With ωB97M-V//ωB97X-D3(BJ), we obtain for gaseous Ti(MeCp)Br3 (name: tribromo(methylcyclopentadienyl)titanium) a Ti 3d character of the added electron's orbital in the geometry-optimised anion of 74 %, a Br 4p character of the added electron's orbital in the geometry-optimised anion of 16 %, an added-electron orbital character not attributable to occupied free-atom shells (geometry-optimized anion) of 6 % and a root-mean-square radius of the excess electron's orbital at the optimized anion geometry of 1.5 Å. With ωB97M-V//ωB97X-D3(BJ), we obtain for gaseous Ti(NH2)(NMe2)2 (name: amidobis(dimethylamido)titanium) (remark: a ground state's spin is unsure; the ion is at best metastable) a Ti 3d character of the added electron's orbital in the geometry-optimised anion of 72 %, a Ti 4s character of the added electron's orbital in the geometry-optimised anion of 13 %, an added-electron orbital character not attributable to occupied free-atom shells (geometry-optimized anion) of 9 % and a root-mean-square radius of the excess electron's orbital at the optimized anion geometry of 1.7 Å. With ωB97M-V//ωB97X-D3(BJ), we obtain for gaseous TiCp(NMe2)3 (name: (cyclopentadienyl)tris(dimethylamido)titanium) a Ti 3d character of the added electron's orbital in the geometry-optimised anion of 89 %, a C 2p character of the added electron's orbital in the geometry-optimised anion of 6 % and a root-mean-square radius of the excess electron's orbital at the optimized anion geometry of 1.3 Å. With ωB97M-V//ωB97X-D3(BJ), we obtain for gaseous TiPhCl3 (name: trichloro(phenyl)titanium) a Ti 3d character of the added electron's orbital in the geometry-optimised anion of 76 %, a Cl 3p character of the added electron's orbital in the geometry-optimised anion of 11 %, a C 2p character of the added electron's orbital in the geometry-optimised anion of 6 %, an added-electron orbital character not attributable to occupied free-atom shells (geometry-optimized anion) of 6 % and a root-mean-square radius of the excess electron's orbital at the optimized anion geometry of 1.5 Å. With ωB97M-V//ωB97X-D3(BJ), we obtain for gaseous TiCp(OMe)3 (name: (cyclopentadienyl)trimethoxotitanium) a Ti 3d character of the added electron's orbital in the geometry-optimised anion of 80 %, a C 2p character of the added electron's orbital in the geometry-optimised anion of 6 %, an O 2p character of the added electron's orbital in the geometry-optimised anion of 6 %, an added-electron orbital character not attributable to occupied free-atom shells (geometry-optimized anion) of 5 % and a root-mean-square radius of the excess electron's orbital at the optimized anion geometry of 1.3 Å. With ωB97M-V//ωB97X-D3(BJ), we obtain for gaseous TiF4(NHMe2) (name: (dimethylamine)tetrafluorotitanium) a Ti 3d character of the added electron's orbital in the geometry-optimised anion of 76 %, a F 2p character of the added electron's orbital in the geometry-optimised anion of 13 %, an added-electron orbital character not attributable to occupied free-atom shells (geometry-optimized anion) of 10 % and a root-mean-square radius of the excess electron's orbital at the optimized anion geometry of 1.1 Å. Calculations on gaseous Ti(OiPr)4 (name: tetraisopropoxotitanium (TTIP)) with ωB97M-V//ωB97X-D3(BJ) yield a Ti 3d character of the added electron's orbital in the geometry-optimised anion of 81 %, an O 2p character of the added electron's orbital in the geometry-optimised anion of 8 %, an added-electron orbital character not attributable to occupied free-atom shells (geometry-optimized anion) of 8 % and a root-mean-square radius of the excess electron's orbital at the optimized anion geometry of 1.2 Å. Calculations on gaseous Ti(MeCp)F3 (name: trifluoro(methylcyclopentadienyl)titanium) with ωB97M-V//ωB97X-D3(BJ) yield a Ti 3d character of the added electron's orbital in the geometry-optimised anion of 76 %, a F 2p character of the added electron's orbital in the geometry-optimised anion of 10 %, a C 2p character of the added electron's orbital in the geometry-optimised anion of 4 %, an added-electron orbital character not attributable to occupied free-atom shells (geometry-optimized anion) of 9 % and a root-mean-square radius of the excess electron's orbital at the optimized anion geometry of 1.2 Å. With ωB97M-V//ωB97X-D3(BJ), we obtain for gaseous TiCl3(OH) (name: trichloro(hydroxo)titanium) a Ti 3d character of the added electron's orbital in the geometry-optimised anion of 74 %, a Cl 3p character of the added electron's orbital in the geometry-optimised anion of 16 %, an added-electron orbital character not attributable to occupied free-atom shells (geometry-optimized anion) of 9 % and a root-mean-square radius of the excess electron's orbital at the optimized anion geometry of 1.3 Å. Calculations on gaseous TiCl3(OSiMe3) (name: trichloro(trimethylsiloxo)titanium) with ωB97M-V//ωB97X-D3(BJ) yield a Ti 3d character of the added electron's orbital in the geometry-optimised anion of 73 %, a Cl 3p character of the added electron's orbital in the geometry-optimised anion of 16 %, an added-electron orbital character not attributable to occupied free-atom shells (geometry-optimized anion) of 9 % and a root-mean-square radius of the excess electron's orbital at the optimized anion geometry of 1.3 Å. Calculations on gaseous Ti(NH2)2(NMe2) (name: diamido(dimethylamido)titanium) with ωB97M-V//ωB97X-D3(BJ) (remark: a ground state's spin is unsure; spin-contaminated; the ion is at best metastable) yield a Ti 3d character of the added electron's orbital in the geometry-optimised anion of 71 %, a Ti 4s character of the added electron's orbital in the geometry-optimised anion of 23 %, an added-electron orbital character not attributable to occupied free-atom shells (geometry-optimized anion) of 4 % and a root-mean-square radius of the excess electron's orbital at the optimized anion geometry of 1.8 Å. With ωB97M-V//ωB97X-D3(BJ), we obtain for gaseous TiCl2(NMe2) (name: dichloro(dimethylamido)titanium) a Ti 3d character of the added electron's orbital in the geometry-optimised anion of 85 %, a Cl 3p character of the added electron's orbital in the geometry-optimised anion of 8 %, an added-electron orbital character not attributable to occupied free-atom shells (geometry-optimized anion) of 6 % and a root-mean-square radius of the excess electron's orbital at the optimized anion geometry of 1.2 Å. With ωB97M-V//ωB97X-D3(BJ), we obtain for gaseous TiCl4(CO) (name: carbonyltetrachlorotitanium) a Ti 3d character of the added electron's orbital in the geometry-optimised anion of 73 %, a Cl 3p character of the added electron's orbital in the geometry-optimised anion of 19 %, an added-electron orbital character not attributable to occupied free-atom shells (geometry-optimized anion) of 8 % and a root-mean-square radius of the excess electron's orbital at the optimized anion geometry of 1.4 Å. Calculations on gaseous TiMeF2 (name: difluoro(methyl)titanium) with ωB97M-V//ωB97X-D3(BJ) (remark: a ground state's spin is unsure) yield a Ti 3d character of the added electron's orbital in the geometry-optimised anion of 91 %, an added-electron orbital character not attributable to occupied free-atom shells (geometry-optimized anion) of 5 % and a root-mean-square radius of the excess electron's orbital at the optimized anion geometry of 1.1 Å. With ωB97M-V//ωB97X-D3(BJ), we obtain for gaseous TiCp2Cl2 (name: dichlorobis(cyclopentadienyl)titanium) a Ti 3d character of the added electron's orbital in the geometry-optimised anion of 79 %, a Cl 3p character of the added electron's orbital in the geometry-optimised anion of 10 %, a C 2p character of the added electron's orbital in the geometry-optimised anion of 5 %, an added-electron orbital character not attributable to occupied free-atom shells (geometry-optimized anion) of 5 % and a root-mean-square radius of the excess electron's orbital at the optimized anion geometry of 1.4 Å. Calculations on gaseous TiOCl2 (name: dichlorooxotitanium) with ωB97M-V//ωB97X-D3(BJ) yield a Ti 3d character of the added electron's orbital in the geometry-optimised anion of 78 %, a Ti 4s character of the added electron's orbital in the geometry-optimised anion of 15 % and a root-mean-square radius of the excess electron's orbital at the optimized anion geometry of 1.3 Å. With ωB97M-V//ωB97X-D3(BJ), we obtain for gaseous TiO(OH)2 (name: dihydroxooxotitanium) a Ti 3d character of the added electron's orbital in the geometry-optimised anion of 68 %, a Ti 4s character of the added electron's orbital in the geometry-optimised anion of 26 % and a root-mean-square radius of the excess electron's orbital at the optimized anion geometry of 1.5 Å.